Calculated properties

Task: estimate the HSE result for GaCdAgTe2Se (Cc, #9) (+1.5% isotropic strain within the (100) plane).
Answer: calculated direct band gap 0.948 eV, strain energy 3.824 meV/atom and average of the two in-plane principal stresses (tension taken as positive) 1.243 GPa

Task: estimate the GGA-PBEsol result for In2AuPt11Sc2 (I4/mmm, #139).
Answer: volume per atom 15.8 Å³/atom

Q: What does RPA@r2SCAN give for AlPt2Ca (P4/mmm, #123)?
A: The formation energy from the elements is -0.90 eV/atom.

Task: estimate the PET-OMat-S (machine-learned potential) result for NpSbSe (P4/nmm, #129).
Answer: stiffness matrix element C44 38.44 GPa, Voigt-Reuss-Hill Poisson ratio ν_VRH 0.206, isotropic aggregate VP 3.461 km s⁻¹, transverse wave speed cT in a polycrystalline solid 2.106 km s⁻¹ and elastic-constant Debye temperature TD 236.0 K

Task: estimate the BLYP result for MnAgTe2 (R3m, #160) (remark: not the ground state; doubtful: it includes the strain energy of another functional's geometry).
Answer: formation energy from the elements 0.00 eV/atom

Task: estimate the GGA-PBEsol result for NbTaK2O6 (Cm, #8) (-1% uniaxial strain parallel to [001]).
Answer: total (electronic + ionic) dielectric constant 81.9
Experimentally, KTa0.50Nb0.50O3 (alloy) has a static permittivity of 290 (at 12.5 GHz, 350 nm film on R-plane sapphire, resonant cavity).

Q: What does OFR2 give for Ni2Au9Mn (P4/mmm, #123)?
A: The magnetization M is 0.37 Bohr magnetons per atom.

Task: estimate the GGA-PBEsol result for HgCu2GeTe4 (Fmm2, #42).
Answer: calculated Eg 0.00 eV

Q: What does GGA-PBEsol give for LiLa2FeO6 (R-3) (-2% biaxial strain in the (11-20) plane) (remark: not the ground state)?
A: The volume per atom is 10.7 Å³/atom.

Task: estimate the SevenNet-0 (machine-learned potential) result for NbTaN2 (Pm, #6) (Pm-type order, 33% pairs of dissimilar atoms).
Answer: formation energy from the elements -0.94 eV/atom

Q: What does PET-OMat-S (machine-learned potential) give for ScB2C (Pmma)?
A: The VRH shear modulus G is 120.6 GPa, the Hill-averaged Young's modulus is 292.9 GPa, the Voigt-Reuss-Hill Poisson ratio ν_VRH is 0.215, the isotropic aggregate VP is 9.960 km s⁻¹, the transverse wave speed cT in a polycrystalline solid is 6.004 km s⁻¹ and the elastic-constant Debye temperature TD is 925.1 K.

Task: estimate the r2SCAN+rVV10 result for Co3Ru3TiTa (P-4m2, #115).
Answer: density of states within about 0.2 eV of the Fermi energy 1.125 states/eV per atom

Task: estimate the GGA-PBEsol result for Al5NiCoRu3 (P4mm, #99).
Answer: K0 201 GPa

Task: estimate the HSE result for Cu2Rh5Mn (I4/mmm, #139).
Answer: volume per atom 13.4 Å³/atom

Task: estimate the SCAN+rVV10 result for ZnLu3N (P4/mmm, #123) (remark: doubtful: the cell isn't fully relaxed).
Answer: calculated Eg 0.00 eV

Q: What does MACE-MPA-0 (machine-learned potential) give for MnCr2SiSe6 (R3)?
A: The volume per atom is 20.4 Å³/atom.